{"compound": "the gas-phase ion-pair formation e⁻ + AlMe2(acac) → AlMe2⁺ + acac⁻ + e⁻", "system": "acac: acetylacetonato", "method": "B2GP-PLYP-D3(BJ)//ωB97X-D3(BJ)", "remark": "not checked against measurements", "thermochemical threshold energy at 0 K [eV]": 9.31}
{"compound": "the gas-phase dissociative electron attachment e⁻ + InMe2(nPr) → InMe(nPr) + CH3⁻", "method": "PBE0-D3(BJ)//ωB97X-D3(BJ)", "remark": "not checked against measurements", "thermochemical threshold energy at 0 K [eV]": 2.67}